{"compound": "alpha-cristobalite SiO2(101) with mixed OSiMe3/OH termination (2.4 and 2.4 groups/nm², respectively)", "system": "band of the antisymmetric C-H stretch of CH3 bonded to Si (5 modes per cell) at the reacting site after the step O-H* + HfCl4 → O-HfCl3* + HCl, 1.6 nm² cell", "method": "DFT (PBEsol)", "remark": "not checked against measurements; one of several forms of this termination; the product may have lower forms; rough, from few k-points", "infrared intensity per cell, sum of the two in-plane polarizations [km/mol]": 22}